Crystal & Symmetry & System & Method & Remark & Result \\
\hline
Fe$_{4}$YAs$_{2}$ & P4$_{2}$/mnm & - & MACE-MPA-0 (machine-learned potential) & - & ΔE$_{f}$ -0.44 eV atom⁻¹ \\
ZnIr$_{3}$V$_{2}$ & P4/mmm & neutral vanadium vacancy, 24-atom supercell & HISS & - & DOS within ~0.4 eV of E$_{F}$ 0.431 states/eV per atom \\
IrPTe(0 1 0) surface & Pca2$_{1}$ & 6.1 Å thick layer & HSE06 hybrid DFT & - & E$_{surf}$ 0.84 J m⁻² \\
Pb2ZnReO6 & I4/m & - & WC & - & magnetization M 0.05 μB per atom \\
Cu$_{5}$Co$_{3}$(11$\bar{2}$0) surface & R$\bar{3}$m & 3.7 Å thick layer & r2SCAN meta-GGA & doubtful & spin polarisation of the electronic states near the Fermi level -42.34 % \\
UBa$_{2}$Na$_{2}$O$_{2}$S$_{4}$ & P$\bar{1}$ & Cl on the O site, on 1 of 6 sublattice sites & SevenNet-0+D3(BJ) (machine-learned potential) & - & substitution energy E$_{sub}$ 1.92 eV \\
Rh$_{3}$Ti$_{2}$ & I4/mmm & - & HSE12 & - & calculated electronic band gap 0.00 eV \\
V4Pd & Fmmm & - & PET-OMat-S (machine-learned potential) & - & bulk modulus B 176 GPa \\
RhNi2Te6 & P-31m & (11-20) surface, 10.1 Å film & DFT (PBEsol) & - & E$_{surf}$ 0.72 J m⁻² \\
pentavanadium octasulfide (V$_{5}$S$_{8}$) & C2/m & In on the vanadium site (site 3 of 3), on 1 of 10 sublattice sites & HSE06 hybrid DFT & doubtful: the cells may be in different spin or electronic states, so their differences needn't come from the stated change & DOS within ~0.4 eV of E$_{F}$ 0.040 states/eV per atom \\
CoPtSe4 & P2/m & - & optPBE-vdW & - & lowest optical-branch frequency at the BZ center (negative for an imaginary mode) 105.0 cm-1 \\
A15 IrNb$_{3}$ & - & Lu on the Nb site, on 1 of 24 sublattice sites & r2SCAN+SOC & doubtful & substitution energy E$_{sub}$ 0.68 eV \\